Computed values

According to r²SCAN, Cu-site Rh at the (111) ISF in Cu (space group Fm-3m) has a rhodium Bader net charge at the nearest site to the fault plane of -0.42 e, a dNN(Rh), site closest to fault plane of 2.557 Å, a Bader charge on Rh in the bulk-like region far from the fault of -0.42 e, a dNN(Rh) far from the fault of 2.556 Å and a relaxation volume Ω_rel in the bulk-like region distant from the fault of 3.0 Å^3.